orthorhombic MoCr2C (#63), -0.75% uniaxial strain along [100]
functional: r2SCAN
maximum distance from Mo to its first-shell neighbors: 2.908 angstrom
average strain perpendicular to the loading direction: 0.258 %

monoclinic MoAu5 (#10), -0.8% biaxial strain in the (001) plane
functional: PBEsol
maximum distance from Mo to its first-shell neighbors: 2.915 angstrom
strain component in the direction normal to (001): 1.291 %

monoclinic Nb2TaMo6 (#12), -4.5% uniaxial strain along [100]
functional: r2SCAN
maximum distance from Mo to its first-shell neighbors: 2.839 angstrom
average strain perpendicular to the loading direction: 1.659 %

monoclinic Mo2SnSe6 (#8), -2.4% biaxial strain in the (001) plane
functional: r²SCAN+D3(BJ)
maximum distance from Mo to its first-shell neighbors: 2.583 angstrom
strain component in the direction normal to (001): 1.234 %

orthorhombic NbV3Mo2Si2 (#25), +0.5% uniaxial strain along [010]
functional: r2SCAN
maximum distance from Mo to its first-shell neighbors: 2.948 angstrom
average strain perpendicular to the loading direction: -0.117 %

orthorhombic Ta3W2Mo3 (#47), +1% biaxial strain in the (001) plane
functional: r2SCAN
maximum distance from Mo to its first-shell neighbors: 2.804 angstrom
strain component in the direction normal to (001): -0.749 %

monoclinic MoRu6 (#12), -2.4% biaxial strain in the (001) plane
functional: r2SCAN
maximum distance from Mo to its first-shell neighbors: 2.748 angstrom
strain component in the direction normal to (001): 2.194 %

orthorhombic Ta3MoSe8 (#44)
functional: r²SCAN+D3(BJ)
maximum distance from Mo to its first-shell neighbors: 2.554 angstrom

WMoIrCu (Pmm2)
functional: r2SCAN
maximum distance from Mo to its first-shell neighbors: 2.839 angstrom

VMo4Sn (Cmmm), at 3 GPa
functional: r2SCAN
maximum distance from Mo to its first-shell neighbors: 3.263 angstrom
volume change: -1.288 %

monoclinic Y5Mo2O12 (#12), -1.5% uniaxial strain along [100]
functional: r2SCAN
maximum distance from Mo to its first-shell neighbors: 2.124 angstrom
average strain perpendicular to the loading direction: 0.460 %

orthorhombic ordered W0.75Mo0.25O3 (#25), -0.5% biaxial strain in the (010) plane
functional: r2SCAN
maximum distance from Mo to its first-shell neighbors: 1.892 angstrom
strain component in the direction normal to (010): 0.405 %

orthorhombic MoIr2Co (#40)
functional: r2SCAN
maximum distance from Mo to its first-shell neighbors: 2.775 angstrom

B19 MoRh (#51), +1% biaxial strain in the (100) plane
functional: r2SCAN
maximum distance from Mo to its first-shell neighbors: 2.811 angstrom
strain component in the direction normal to (100): -0.655 %

orthorhombic Mo4Co3Ir (#25)
functional: r2SCAN
maximum distance from Mo to its first-shell neighbors: 2.750 angstrom

beta′-MoO3, at 3 GPa
functional: r2SCAN
maximum distance from Mo to its first-shell neighbors: 2.187 angstrom
volume change: -7.361 %